Relaxed structures from a DFT study of Sc on Si's site at the C core of the basal 90° Shockley partial in SiC (P63mc)

They can include metastable forms and reference structures, such as a clean host or a free molecule. Learned potentials proposed many of the starting structures, and made any amorphous part.

The defect in the dipole's cell (C448ScSi447, charge +1), relaxed in r2SCAN:
896
Lattice="19.5527 -20.1928 -1.5565 17.7566 20.1928 1.5522 0 0 12.3107" pbc="T T T"
C 8.889 -5.508 -0.058
Si 8.962 -2.387 -0.135
C 17.579 -17.964 -0.018
Si 19.37 -17.341 -0.015
C 19.456 -15.448 -0.014
Si 15.94 -14.795 -0.013
Si 21.244 -14.823 -0.015
C 15.971 -12.904 -0.012
C 21.285 -12.921 -0.014
Si 14.207 -12.276 -0.012
Si 19.513 -12.287 -0.013
Si 24.854 -12.306 -0.018
C 14.205 -10.401 -0.012
C 19.521 -10.395 -0.011
C 24.865 -10.396 -0.013
Si 12.431 -9.793 -0.013
Si 17.744 -9.765 -0.011
Si 23.084 -9.754 -0.011
Si 28.433 -9.756 -0.013
C 12.412 -7.917 -0.018
C 17.72 -7.872 -0.01
C 23.075 -7.843 -0.008
C 28.441 -7.828 -0.007
Si 8.882 -7.361 -0.033
Si 14.173 -7.284 -0.011
Si 19.49 -7.24 -0.009
Si 24.857 -7.196 -0.007
Si 30.233 -7.202 -0.015
C 14.128 -5.404 -0.007
C 19.435 -5.35 -0.007
C 24.828 -5.284 -0.002
C 30.259 -5.286 -0.02
Si 10.646 -4.894 -0.013
Si 5.399 -4.824 -0.017
Si 15.875 -4.747 -0.005
Si 21.201 -4.705 -0.007
Si 32.079 -4.687 -0.012
Si 26.617 -4.616 0.032
C 10.649 -3.061 0.002
C 5.481 -2.946 -0.015
C 15.768 -2.854 0.002
C 21.084 -2.81 -0.01
C 32.161 -2.782 -0.018
Si 13.985 -2.251 0.008
Si 3.784 -2.24 0.007
Si 19.265 -2.197 -0.004
Si 24.641 -2.115 0.013
Si 30.372 -2.106 -0.029
C 13.769 -0.362 0.028
C 19.053 -0.311 -0.001
C 36.011 -0.303 -0.011
C 26.562 -2.682 0.092
C 4.056 -0.349 0.064
Si 5.959 0.224 0.078
Si 11.98 0.254 0.088
Si 27.169 0.538 0.371
Si 9.431 0.233 1.289
C 8.059 -3.041 1.376
Si 25.078 0.535 1.405
C 8.982 2.112 1.448
C 20.231 -17.979 1.526
Si 22.038 -17.36 1.525
C 22.121 -15.465 1.525
C 16.808 -15.432 1.525
Si 23.921 -14.85 1.517
Si 18.586 -14.808 1.524
C 13.327 -12.882 1.528
C 18.625 -12.912 1.526
C 23.955 -12.939 1.522
Si 16.858 -12.281 1.526
Si 22.179 -12.295 1.525
C 11.55 -10.411 1.527
C 16.861 -10.397 1.527
C 22.191 -10.394 1.527
C 27.54 -10.405 1.526
Si 9.774 -9.812 1.524
Si 15.086 -9.777 1.527
Si 20.409 -9.761 1.528
Si 25.76 -9.752 1.527
C 9.765 -7.944 1.512
C 15.063 -7.893 1.526
C 20.391 -7.861 1.53
C 25.761 -7.83 1.531
Si 11.531 -7.329 1.527
Si 16.826 -7.257 1.529
Si 22.167 -7.225 1.531
Si 27.548 -7.185 1.536
C 6.253 -5.465 1.516
C 11.51 -5.466 1.532
C 16.772 -5.37 1.532
C 22.117 -5.33 1.533
C 27.555 -5.266 1.548
Si 8.023 -4.889 1.463
Si 13.244 -4.788 1.533
Si 18.527 -4.725 1.533
Si 23.891 -4.675 1.535
Si 29.383 -4.653 1.533
C 2.882 -2.874 1.535
C 13.169 -2.896 1.548
C 18.411 -2.832 1.535
C 23.773 -2.78 1.537
C 29.453 -2.757 1.533
Si 6.361 -2.364 1.522
Si 11.405 -2.302 1.539
Si 16.611 -2.215 1.543
Si 21.937 -2.174 1.534
Si 33.113 -2.172 1.524
C 1.341 -0.317 1.544
C 21.691 -0.292 1.532
C 33.358 -0.279 1.497
Si 19.893 0.329 1.542
Si 35.158 0.338 1.519
Si 29.925 0.396 1.523
C 3.359 2.193 1.543
C 19.725 2.221 1.545
Si 5.192 2.791 1.53
Si 10.763 2.775 1.532
Si 21.47 2.865 1.542
Si 31.858 2.895 1.542
C 5.254 4.694 1.533
C 10.696 4.673 1.54
C 16.072 4.716 1.547
C 21.397 4.75 1.547
C 31.922 4.781 1.542
Si 7.059 5.321 1.515
Si 12.477 5.328 1.545
Si 17.842 5.357 1.546
Si 28.427 5.457 1.548
C 7.078 7.239 1.534
C 12.448 7.235 1.544
C 17.8 7.252 1.545
C 23.119 7.283 1.547
C 28.427 7.323 1.542
Si 10.658 7.864 1.543
Si 16.016 7.874 1.546
Si 21.342 7.886 1.545
Si 26.651 7.913 1.548
C 10.659 9.779 1.545
C 16.007 9.768 1.546
C 21.328 9.764 1.542
C 26.644 9.776 1.539
Si 14.23 10.408 1.547
Si 19.556 10.394 1.544
Si 24.867 10.378 1.54
C 24.865 12.248 1.535
C 14.251 12.313 1.548
C 19.569 12.285 1.543
Si 16.038 12.931 1.546
Si 21.342 12.893 1.541
C 16.094 14.825 1.547
C 21.384 14.774 1.54
Si 17.887 15.449 1.546
Si 16.252 17.995 1.548
Si 27.659 -2.091 1.608
C 11.191 -0.407 1.633
C 16.391 -0.33 1.558
Si 3.149 0.302 1.554
Si 14.575 0.29 1.585
C 14.387 2.183 1.557
C 30.083 2.29 1.558
C 24.911 2.387 1.553
Si 16.159 2.826 1.551
Si 26.663 2.991 1.603
C 26.665 4.847 1.574
Si 23.148 5.403 1.552
C 18.001 17.346 1.55
C 6.748 -0.53 1.741
C 28.155 -0.238 1.737
C 8.265 -0.534 2.479
Si 8.805 -2.359 2.907
Si 8.882 -7.347 3.045
C 8.878 -5.485 3.022
Si 10.618 -4.835 3.049
Si 24.681 -2.119 3.046
C 24.408 -0.236 3.002
C 30.818 -0.247 3.014
Si 32.562 0.362 3.05
Si 7.942 2.736 2.98
C 7.956 4.651 3.036
C 17.576 -17.964 3.063
Si 19.367 -17.34 3.064
C 19.454 -15.448 3.064
Si 15.951 -14.782 3.065
Si 21.242 -14.822 3.063
C 15.978 -12.897 3.066
C 21.284 -12.921 3.064
Si 14.21 -12.278 3.068
Si 19.512 -12.288 3.065
Si 24.855 -12.311 3.06
C 14.208 -10.404 3.067
C 19.521 -10.396 3.067
C 24.867 -10.399 3.065
Si 12.434 -9.798 3.064
Si 17.743 -9.767 3.067
Si 23.085 -9.756 3.067
Si 28.433 -9.756 3.067
C 12.419 -7.927 3.06
C 17.719 -7.873 3.068
C 23.076 -7.845 3.069
C 28.441 -7.828 3.076
Si 14.176 -7.286 3.064
Si 19.49 -7.242 3.069
Si 24.858 -7.198 3.07
Si 30.234 -7.202 3.077
C 14.135 -5.408 3.065
C 19.433 -5.351 3.072
C 24.83 -5.288 3.071
C 30.261 -5.286 3.084
Si 5.4 -4.824 3.06
Si 15.878 -4.747 3.072
Si 21.199 -4.707 3.072
Si 32.085 -4.694 3.074
Si 26.62 -4.619 3.077
C 5.486 -2.945 3.067
C 10.571 -2.938 3.059
C 15.775 -2.853 3.081
C 21.078 -2.815 3.072
C 32.18 -2.8 3.077
C 26.57 -2.687 3.079
Si 3.774 -2.249 3.071
Si 13.991 -2.247 3.089
Si 19.263 -2.199 3.076
Si 30.41 -2.11 3.069
C 3.967 -0.351 3.098
C 13.724 -0.363 3.15
C 19.044 -0.315 3.075
C 35.995 -0.301 3.069
Si 5.759 0.241 3.118
Si 0.494 0.323 3.082
Si 17.248 0.313 3.089
Si 22.553 0.36 3.051
C 6.071 2.13 3.061
C 11.675 2.128 3.102
C 17.071 2.205 3.087
C 22.354 2.247 3.083
C 32.711 2.256 3.074
C 27.527 2.378 3.149
Si 13.463 2.793 3.099
Si 18.828 2.845 3.082
Si 24.071 2.929 3.102
Si 34.485 2.872 3.073
Si 29.277 2.999 3.092
C 13.383 4.688 3.087
C 18.743 4.731 3.084
C 24.031 4.801 3.102
C 29.301 4.852 3.082
Si 9.761 5.289 3.071
Si 15.162 5.341 3.087
Si 20.502 5.374 3.084
Si 25.783 5.444 3.107
Si 31.071 5.436 3.081
C 9.76 7.214 3.08
C 15.124 7.243 3.085
C 20.464 7.263 3.084
C 25.77 7.311 3.091
Si 7.979 7.869 3.075
Si 13.336 7.866 3.085
Si 18.684 7.879 3.083
Si 23.994 7.901 3.086
Si 29.312 7.917 3.082
C 13.333 9.771 3.086
C 18.672 9.765 3.083
C 23.983 9.769 3.08
Si 11.553 10.424 3.085
Si 16.898 10.4 3.084
Si 22.21 10.386 3.081
C 11.568 12.347 3.087
C 16.917 12.298 3.084
C 22.215 12.267 3.079
Si 18.696 12.917 3.083
Si 23.987 12.859 3.074
Si 13.365 12.954 3.085
C 18.75 14.806 3.084
C 13.41 14.854 3.085
Si 20.532 15.424 3.081
Si 15.218 15.469 3.085
C 15.325 17.367 3.084
Si 18.904 17.98 3.089
Si 11.869 0.232 3.203
Si 27.875 0.565 3.443
Si 8.323 0.222 4.262
C 8.046 -3.013 4.489
Si 29.969 0.541 4.472
C 8.789 2.083 4.514
C 20.232 -17.979 4.603
Si 22.037 -17.358 4.605
C 22.121 -15.465 4.602
C 16.806 -15.434 4.604
Si 23.92 -14.851 4.598
Si 18.585 -14.809 4.605
C 13.324 -12.889 4.606
C 18.624 -12.913 4.605
C 23.955 -12.94 4.599
Si 16.858 -12.281 4.606
Si 22.179 -12.295 4.603
C 11.55 -10.41 4.603
C 16.861 -10.397 4.607
C 22.192 -10.395 4.605
C 27.54 -10.408 4.602
Si 9.774 -9.812 4.599
Si 15.086 -9.776 4.605
Si 20.41 -9.761 4.606
Si 25.76 -9.752 4.605
C 9.767 -7.945 4.584
C 15.063 -7.891 4.605
C 20.393 -7.86 4.608
C 25.76 -7.829 4.609
Si 11.531 -7.327 4.589
Si 16.826 -7.257 4.608
Si 22.17 -7.222 4.608
Si 27.543 -7.176 4.614
C 6.254 -5.466 4.593
C 11.509 -5.459 4.581
C 16.772 -5.371 4.611
C 22.124 -5.324 4.61
C 27.533 -5.242 4.626
Si 8.015 -4.875 4.551
Si 13.254 -4.802 4.604
Si 18.528 -4.726 4.612
Si 23.902 -4.668 4.608
Si 29.337 -4.602 4.609
C 2.878 -2.869 4.609
C 13.189 -2.922 4.615
C 18.411 -2.833 4.616
C 23.807 -2.765 4.6
C 29.335 -2.628 4.605
Si 11.431 -2.371 4.618
Si 6.365 -2.302 4.592
Si 16.616 -2.217 4.621
Si 21.949 -2.172 4.605
Si 33.124 -2.173 4.607
C 1.345 -0.318 4.628
C 16.411 -0.33 4.632
C 21.691 -0.292 4.582
C 33.359 -0.281 4.604
Si 3.153 0.301 4.642
Si 14.61 0.291 4.65
Si 19.892 0.328 4.605
Si 35.155 0.338 4.613
Si 25.118 0.387 4.601
C 3.362 2.189 4.624
C 14.402 2.182 4.633
C 19.721 2.221 4.62
C 24.958 2.286 4.634
C 30.141 2.392 4.621
Si 10.686 2.692 4.606
Si 5.192 2.788 4.613
Si 16.167 2.828 4.627
Si 21.464 2.865 4.619
Si 31.892 2.937 4.616
C 10.656 4.621 4.618
C 5.256 4.688 4.614
C 16.074 4.716 4.624
C 21.394 4.751 4.623
C 26.663 4.834 4.649
C 31.942 4.81 4.618
Si 7.064 5.296 4.594
Si 12.455 5.301 4.621
Si 17.843 5.358 4.623
Si 23.141 5.416 4.628
Si 28.427 5.447 4.631
C 7.082 7.222 4.611
C 12.437 7.218 4.622
C 17.8 7.253 4.623
C 23.115 7.29 4.625
C 28.427 7.316 4.623
Si 10.653 7.859 4.619
Si 16.015 7.873 4.623
Si 21.34 7.889 4.623
Si 26.652 7.912 4.627
C 10.658 9.775 4.622
C 16.007 9.767 4.623
C 21.327 9.766 4.62
C 26.644 9.774 4.616
Si 14.23 10.407 4.623
Si 19.556 10.395 4.621
Si 24.868 10.38 4.617
C 14.25 12.314 4.624
C 19.569 12.285 4.621
C 24.867 12.251 4.612
Si 16.038 12.931 4.623
Si 21.342 12.893 4.618
C 16.092 14.826 4.623
C 21.384 14.775 4.618
Si 17.885 15.45 4.622
C 17.997 17.348 4.625
Si 16.246 17.996 4.625
Si 27.378 -2.063 4.674
C 6.586 -0.409 4.667
Si 26.669 2.973 4.676
C 11.059 -0.539 4.819
C 26.893 -0.231 4.799
C 9.533 -0.558 5.408
Si 8.984 -2.384 5.929
C 17.58 -17.964 6.139
Si 19.37 -17.341 6.143
C 19.457 -15.449 6.143
Si 15.94 -14.795 6.143
Si 21.245 -14.824 6.143
C 15.971 -12.904 6.143
C 21.285 -12.922 6.142
Si 14.207 -12.276 6.143
Si 19.513 -12.288 6.143
Si 24.853 -12.308 6.138
C 14.206 -10.401 6.143
C 19.522 -10.396 6.144
C 24.866 -10.397 6.143
Si 12.431 -9.793 6.141
Si 17.744 -9.766 6.145
Si 23.084 -9.755 6.144
Si 28.433 -9.757 6.142
C 12.413 -7.917 6.136
C 17.721 -7.872 6.146
C 23.075 -7.844 6.147
C 28.441 -7.829 6.148
Si 8.883 -7.362 6.119
Si 14.174 -7.285 6.144
Si 19.491 -7.241 6.147
Si 24.857 -7.197 6.148
Si 30.233 -7.202 6.139
C 8.891 -5.502 6.09
C 14.13 -5.406 6.149
C 19.435 -5.35 6.15
C 30.259 -5.286 6.135
Si 10.649 -4.893 6.132
Si 5.396 -4.824 6.122
Si 21.201 -4.706 6.148
Si 32.079 -4.687 6.143
C 10.65 -3.057 6.141
C 5.468 -2.932 6.114
C 21.084 -2.81 6.147
C 32.161 -2.782 6.137
Si 3.762 -2.24 6.148
Si 30.373 -2.106 6.126
C 24.232 -0.26 6.105
C 36.007 -0.303 6.145
C 30.641 -0.215 6.079
Si 22.489 0.351 6.131
Si 32.495 0.372 6.123
Si 7.93 2.715 6.096
C 7.958 4.635 6.138
Si 23.988 12.858 6.15
C 24.828 -5.285 6.153
Si 15.877 -4.749 6.151
Si 26.617 -4.616 6.187
C 15.773 -2.857 6.16
C 26.562 -2.682 6.247
Si 13.993 -2.257 6.162
Si 19.266 -2.197 6.153
Si 24.641 -2.115 6.169
C 13.787 -0.368 6.193
C 4.014 -0.347 6.195
C 19.056 -0.312 6.158
Si 5.848 0.249 6.205
Si 12.005 0.226 6.227
Si 0.491 0.323 6.16
Si 17.245 0.313 6.173
C 6.081 2.134 6.172
C 11.685 2.114 6.154
C 17.07 2.205 6.168
C 22.346 2.246 6.154
C 32.699 2.258 6.154
C 27.515 2.355 6.227
Si 13.47 2.798 6.161
Si 18.829 2.842 6.163
Si 24.066 2.934 6.156
Si 29.268 2.947 6.175
Si 34.481 2.868 6.155
C 13.382 4.688 6.162
C 18.743 4.73 6.162
C 24.028 4.803 6.16
C 29.294 4.821 6.168
Si 9.759 5.282 6.152
Si 15.163 5.341 6.161
Si 20.503 5.373 6.162
Si 25.783 5.442 6.181
Si 31.064 5.425 6.159
C 9.759 7.209 6.157
C 15.124 7.241 6.161
C 20.464 7.262 6.162
C 25.77 7.31 6.167
Si 7.978 7.867 6.151
Si 13.335 7.862 6.159
Si 18.684 7.878 6.161
Si 23.994 7.901 6.163
Si 29.312 7.918 6.159
C 13.334 9.767 6.16
C 18.672 9.765 6.161
C 23.983 9.769 6.157
Si 11.556 10.419 6.161
Si 16.898 10.4 6.161
Si 22.21 10.387 6.158
C 11.574 12.335 6.164
C 16.917 12.299 6.162
C 22.215 12.268 6.156
Si 18.696 12.917 6.16
Si 13.367 12.951 6.164
C 18.748 14.808 6.161
C 13.415 14.85 6.167
Si 20.529 15.426 6.156
Si 15.221 15.467 6.164
C 15.331 17.365 6.166
Si 18.9 17.98 6.165
Si 27.169 0.538 6.526
Si 9.421 0.201 7.177
C 8.054 -3.01 7.493
Si 8.033 -4.906 7.609
Si 25.078 0.535 7.56
C 8.962 2.053 7.593
C 20.234 -17.981 7.685
C 22.123 -15.468 7.683
C 16.807 -15.431 7.681
Si 23.923 -14.853 7.679
Si 18.585 -14.808 7.68
C 13.327 -12.881 7.683
C 18.624 -12.912 7.681
C 23.956 -12.941 7.678
Si 16.858 -12.281 7.681
Si 22.18 -12.296 7.681
C 11.549 -10.41 7.682
C 16.861 -10.397 7.682
C 22.192 -10.395 7.683
C 27.54 -10.405 7.68
Si 9.773 -9.812 7.679
Si 15.086 -9.777 7.683
Si 20.409 -9.762 7.684
Si 25.76 -9.752 7.682
C 9.765 -7.942 7.666
C 15.063 -7.893 7.682
C 20.391 -7.862 7.686
C 25.761 -7.83 7.686
Si 11.532 -7.333 7.68
Si 16.826 -7.257 7.686
Si 22.167 -7.225 7.686
Si 27.548 -7.185 7.691
C 6.257 -5.451 7.665
C 11.51 -5.467 7.682
C 16.771 -5.37 7.69
C 22.117 -5.33 7.688
C 27.555 -5.266 7.703
Si 13.245 -4.79 7.686
Si 18.527 -4.726 7.689
Si 23.891 -4.675 7.69
Si 29.383 -4.653 7.688
C 2.881 -2.874 7.688
C 13.161 -2.895 7.699
C 18.41 -2.832 7.693
C 23.774 -2.78 7.693
C 29.453 -2.757 7.688
Si 6.309 -2.409 7.666
Si 11.393 -2.319 7.673
Si 16.61 -2.216 7.702
Si 21.938 -2.174 7.69
Si 33.114 -2.172 7.681
C 1.337 -0.318 7.699
C 16.388 -0.33 7.721
C 21.692 -0.292 7.688
C 33.359 -0.279 7.654
Si 3.137 0.303 7.709
Si 14.572 0.29 7.746
Si 19.895 0.329 7.7
Si 35.159 0.337 7.676
Si 29.925 0.396 7.679
C 3.357 2.191 7.703
C 14.384 2.181 7.713
C 19.726 2.221 7.701
C 30.083 2.29 7.713
C 24.911 2.387 7.708
Si 5.186 2.79 7.702
Si 10.762 2.752 7.69
Si 16.159 2.825 7.706
Si 21.471 2.865 7.697
Si 31.858 2.895 7.698
C 5.253 4.691 7.693
C 10.684 4.653 7.695
C 16.07 4.714 7.701
C 21.397 4.75 7.702
C 26.665 4.848 7.729
C 31.922 4.781 7.697
Si 7.056 5.314 7.67
Si 12.472 5.318 7.701
Si 17.841 5.357 7.7
Si 23.148 5.403 7.707
Si 28.427 5.457 7.703
C 7.078 7.233 7.685
C 12.443 7.228 7.7
C 17.799 7.252 7.7
C 23.119 7.283 7.703
C 28.426 7.323 7.698
Si 10.656 7.861 7.696
Si 16.015 7.873 7.7
Si 21.342 7.886 7.7
Si 26.651 7.913 7.703
C 10.659 9.776 7.699
C 16.007 9.767 7.7
C 21.328 9.765 7.698
C 26.644 9.777 7.694
Si 14.23 10.407 7.7
Si 19.556 10.395 7.699
Si 24.867 10.379 7.695
C 24.866 12.25 7.689
C 14.251 12.312 7.702
C 19.57 12.286 7.699
Si 16.038 12.931 7.701
Si 21.343 12.894 7.694
C 16.093 14.825 7.702
C 21.383 14.778 7.694
Si 17.886 15.449 7.701
C 17.999 17.346 7.705
Si 16.25 17.995 7.704
Si 27.659 -2.091 7.763
C 6.662 -0.533 7.789
C 11.112 -0.431 7.751
Si 26.663 2.991 7.758
C 28.155 -0.238 7.893
C 8.08 -0.669 8.123
Si 8.801 -2.481 9.073
C 17.575 -17.963 9.218
Si 19.367 -17.34 9.221
C 19.454 -15.448 9.22
Si 15.95 -14.781 9.221
Si 21.242 -14.823 9.219
C 15.978 -12.896 9.222
C 21.284 -12.921 9.219
Si 14.21 -12.278 9.223
Si 19.512 -12.288 9.221
Si 24.857 -12.31 9.215
C 14.207 -10.404 9.222
C 19.521 -10.396 9.222
C 24.867 -10.398 9.22
Si 12.434 -9.798 9.22
Si 17.743 -9.767 9.223
Si 23.085 -9.755 9.222
Si 28.433 -9.755 9.222
C 12.418 -7.927 9.215
C 17.719 -7.873 9.224
C 23.076 -7.844 9.224
C 28.441 -7.827 9.231
Si 8.882 -7.351 9.201
Si 14.175 -7.285 9.22
Si 19.49 -7.241 9.225
Si 24.858 -7.197 9.225
Si 30.234 -7.202 9.232
C 8.878 -5.478 9.176
C 14.131 -5.405 9.222
C 19.433 -5.351 9.228
C 24.83 -5.288 9.226
C 30.261 -5.286 9.24
Si 10.628 -4.856 9.206
Si 5.399 -4.833 9.219
Si 15.874 -4.746 9.228
Si 21.199 -4.707 9.227
Si 32.085 -4.694 9.229
Si 26.62 -4.619 9.232
C 5.483 -2.958 9.224
C 10.573 -2.949 9.207
C 15.762 -2.85 9.237
C 21.078 -2.815 9.228
C 32.181 -2.8 9.232
C 26.57 -2.686 9.235
Si 3.768 -2.253 9.23
Si 13.973 -2.247 9.245
Si 19.263 -2.198 9.232
Si 24.682 -2.119 9.201
Si 30.41 -2.11 9.225
C 3.969 -0.356 9.242
C 19.044 -0.314 9.232
C 35.999 -0.301 9.227
C 24.409 -0.236 9.158
C 30.818 -0.247 9.169
Si 0.5 0.322 9.244
Si 17.247 0.314 9.246
Si 22.554 0.361 9.207
Si 32.562 0.362 9.206
C 6.095 2.107 9.221
C 17.071 2.206 9.242
C 22.355 2.247 9.239
C 32.711 2.256 9.23
Si 7.966 2.747 9.185
Si 2.489 2.83 9.246
Si 18.828 2.845 9.237
Si 34.485 2.872 9.229
Si 29.277 2.999 9.248
C 7.959 4.659 9.185
C 13.382 4.689 9.242
C 18.742 4.732 9.238
C 29.301 4.852 9.238
Si 9.768 5.296 9.233
Si 15.163 5.341 9.24
Si 20.502 5.374 9.239
Si 31.071 5.436 9.236
C 9.761 7.218 9.234
C 15.125 7.243 9.239
C 20.464 7.263 9.239
C 25.77 7.312 9.246
Si 7.979 7.869 9.229
Si 13.338 7.87 9.239
Si 18.684 7.879 9.238
Si 23.994 7.901 9.241
Si 29.311 7.917 9.237
C 13.333 9.774 9.238
C 18.672 9.766 9.237
C 23.983 9.77 9.235
Si 11.554 10.425 9.238
Si 16.898 10.401 9.238
Si 22.21 10.388 9.236
C 11.568 12.347 9.241
C 16.917 12.299 9.239
C 22.217 12.272 9.233
Si 18.696 12.917 9.238
Si 23.99 12.86 9.226
Si 13.365 12.954 9.239
C 18.75 14.807 9.239
C 13.41 14.854 9.24
Si 20.531 15.423 9.236
Si 15.218 15.469 9.241
C 15.326 17.367 9.241
Si 18.901 17.979 9.244
C 13.677 -0.364 9.301
Si 5.765 0.216 9.323
Si 11.809 0.24 9.342
C 11.667 2.131 9.259
C 27.527 2.378 9.304
Si 13.463 2.793 9.254
Si 24.071 2.93 9.258
C 24.031 4.802 9.257
Si 25.783 5.444 9.263
Si 27.875 0.565 9.599
Sc 8.608 0.114 10.247
Si 29.969 0.541 10.627
C 9.765 -7.945 10.74
Si 11.531 -7.33 10.747
C 11.507 -5.462 10.741
Si 8.02 -4.884 10.722
C 8.049 -3 10.67
C 21.692 -0.292 10.737
C 8.886 2.233 10.703
C 20.233 -17.979 10.757
C 22.122 -15.466 10.755
C 16.805 -15.433 10.759
Si 23.923 -14.852 10.751
Si 18.584 -14.809 10.76
C 13.323 -12.888 10.762
C 18.624 -12.912 10.76
C 23.956 -12.94 10.753
Si 16.858 -12.281 10.761
Si 22.18 -12.295 10.757
C 11.55 -10.41 10.759
C 16.86 -10.397 10.762
C 22.192 -10.394 10.76
C 27.539 -10.404 10.758
Si 9.774 -9.813 10.754
Si 15.086 -9.775 10.761
Si 20.41 -9.761 10.761
Si 25.76 -9.75 10.76
C 15.062 -7.89 10.76
C 20.393 -7.86 10.763
C 25.76 -7.828 10.764
Si 16.825 -7.256 10.763
Si 22.17 -7.222 10.763
Si 27.543 -7.175 10.77
C 6.256 -5.463 10.752
C 16.77 -5.369 10.766
C 22.124 -5.324 10.765
C 27.533 -5.241 10.782
Si 13.248 -4.799 10.762
Si 18.526 -4.725 10.767
Si 23.903 -4.667 10.763
Si 29.337 -4.602 10.765
C 2.887 -2.87 10.772
C 13.168 -2.914 10.772
C 18.407 -2.832 10.77
C 23.808 -2.765 10.756
C 29.335 -2.628 10.76
Si 11.401 -2.371 10.793
Si 6.343 -2.309 10.768
Si 16.609 -2.215 10.775
Si 21.949 -2.172 10.76
Si 33.125 -2.172 10.762
Si 27.378 -2.063 10.829
C 6.556 -0.48 10.81
C 1.362 -0.319 10.787
C 16.397 -0.329 10.781
C 33.36 -0.281 10.76
Si 3.182 0.294 10.817
Si 14.589 0.293 10.801
Si 19.892 0.329 10.76
Si 35.157 0.339 10.769
Si 25.118 0.387 10.756
C 3.376 2.184 10.784
C 14.4 2.185 10.786
C 19.721 2.221 10.775
C 24.958 2.286 10.789
C 30.141 2.392 10.776
Si 5.214 2.772 10.787
Si 10.698 2.756 10.776
Si 16.166 2.829 10.781
Si 21.464 2.866 10.775
Si 31.891 2.938 10.771
Si 26.669 2.973 10.831
C 5.265 4.68 10.769
C 10.689 4.671 10.776
C 16.075 4.718 10.779
C 21.394 4.752 10.778
C 26.663 4.834 10.805
C 31.941 4.81 10.773
Si 7.07 5.301 10.757
Si 12.47 5.326 10.779
Si 17.844 5.359 10.778
Si 23.141 5.416 10.783
Si 28.427 5.447 10.786
C 7.083 7.227 10.765
C 12.447 7.236 10.777
C 17.801 7.253 10.777
C 23.115 7.291 10.78
C 28.426 7.317 10.778
Si 10.658 7.866 10.775
Si 16.016 7.874 10.777
Si 21.34 7.889 10.778
Si 26.652 7.912 10.782
C 10.659 9.78 10.776
C 16.007 9.768 10.777
C 21.327 9.768 10.775
C 26.644 9.775 10.771
Si 14.23 10.41 10.777
Si 19.555 10.395 10.776
Si 24.868 10.38 10.772
C 14.25 12.315 10.778
C 19.569 12.285 10.776
C 24.866 12.255 10.766
Si 16.038 12.932 10.778
Si 21.342 12.892 10.774
C 16.093 14.826 10.779
C 21.384 14.773 10.773
Si 17.887 15.451 10.779
C 18 17.349 10.783
Si 16.248 17.996 10.782
C 10.959 -0.534 11.021
C 26.893 -0.231 10.954
C 9.529 -0.586 11.907
C 30.641 -0.214 12.234
C 24.232 -0.26 12.26
Si 0.498 0.323 12.316
Si 17.241 0.314 12.323
Si 22.489 0.351 12.287
Si 32.494 0.373 12.277
C 6.125 2.128 12.328
C 11.697 2.142 12.309
C 17.069 2.206 12.322
C 22.345 2.247 12.309
C 32.698 2.258 12.309
Si 7.989 2.737 12.252
Si 2.488 2.833 12.316
Si 13.474 2.808 12.318
Si 18.828 2.842 12.317
Si 24.066 2.934 12.311
Si 29.268 2.947 12.33
Si 34.481 2.869 12.31
C 7.964 4.665 12.302
C 13.391 4.699 12.318
C 18.742 4.73 12.317
C 24.028 4.803 12.315
C 29.294 4.821 12.323
Si 9.768 5.304 12.309
Si 15.167 5.346 12.317
Si 20.502 5.373 12.317
Si 25.783 5.442 12.337
Si 31.064 5.425 12.314
C 9.763 7.225 12.314
C 15.128 7.246 12.317
C 20.464 7.262 12.317
C 25.77 7.31 12.323
Si 7.979 7.871 12.308
Si 13.341 7.872 12.316
Si 18.684 7.879 12.317
Si 23.994 7.901 12.319
Si 29.311 7.918 12.315
C 13.336 9.773 12.317
C 18.671 9.765 12.316
C 23.983 9.77 12.312
Si 11.556 10.421 12.317
Si 16.898 10.401 12.317
Si 22.21 10.387 12.314
C 11.574 12.337 12.32
C 16.917 12.299 12.317
C 22.216 12.269 12.312
Si 18.696 12.917 12.316
Si 23.989 12.858 12.309
Si 13.368 12.952 12.32
C 18.75 14.808 12.316
C 13.416 14.85 12.322
Si 20.533 15.425 12.317
Si 15.222 15.468 12.32
C 15.332 17.365 12.321
Si 18.907 17.979 12.325
C 27.514 2.355 12.383
